Computed values

Task: estimate the r2SCAN meta-GGA result for Ca2ScTcO6 [P21/c].
Answer: formation energy -2.92 eV/atom

Task: estimate the r²SCAN+U result for CaFeO(AsO4) [P212121].
Answer: formation energy -2.11 eV/atom

Task: estimate the r2SCAN meta-GGA result for NaEuIrH6 [F-43m].
Answer: formation energy -0.64 eV/atom

Task: estimate the r2SCAN meta-GGA result for Tb5Tl3 [I4/mcm].
Answer: formation energy -0.43 eV/atom

Q: What does r2SCAN meta-GGA give for NbMnRh2 [Pmmn]?
A: The formation energy is -0.47 eV/atom.

Task: estimate the r2SCAN meta-GGA result for LiCm2IrO6 [P21/c].
Answer: formation energy -2.46 eV/atom

Q: What does r²SCAN+rVV10 give for C13H12Cl2N4OS [P-1]?
A: The formation energy is -0.05 eV/atom.

Q: What does r2SCAN meta-GGA give for MgW4Ir5 [P4/mmm]?
A: The formation energy is -0.32 eV/atom.

Task: estimate the r²SCAN+U result for CaMg4V3O12 [Cc].
Answer: formation energy -2.85 eV/atom

Q: What does r²SCAN+rVV10 give for Tl3U2PuS6 [C2/m]?
A: The formation energy is -1.40 eV/atom.

Q: What does r²SCAN+rVV10 give for C6H8FeN8O2S2 [C2/c]?
A: The formation energy is -0.12 eV/atom.

Q: What does r²SCAN+rVV10 give for K4LaTb3Se8 [R-3m]?
A: The formation energy is -2.06 eV/atom.

Q: What does r2SCAN meta-GGA give for LiTe2F9 [P-1]?
A: The formation energy is -2.39 eV/atom.

Task: estimate the r2SCAN meta-GGA result for Sm5Ir2O12 [C2/m].
Answer: formation energy -2.82 eV/atom

Q: What does r2SCAN meta-GGA give for La3ZnAl3 [C2/m]?
A: The formation energy is -0.43 eV/atom.

Task: estimate the r²SCAN+U result for Ba2AcNpO6 [P21/c].
Answer: formation energy -3.37 eV/atom